{"compound": "tetragonal SnRuSc2C", "space_group": "P4/mmm", "method": "DFT (r2SCAN)", "DOS at E_F [per eV per atom]": 0.51}
{"compound": "hexagonal InAgMg6", "space_group": "P-6m2", "method": "DFT (r2SCAN)", "DOS at E_F [per eV per atom]": 0.29}
{"compound": "trigonal Al2ScGe2", "space_group": "P-3m1", "method": "DFT (r2SCAN)", "DOS at E_F [per eV per atom]": 0.36}
{"compound": "La3YSb2", "space_group": "Immm", "method": "r2SCAN+rVV10", "DOS at E_F [per eV per atom]": 0.86}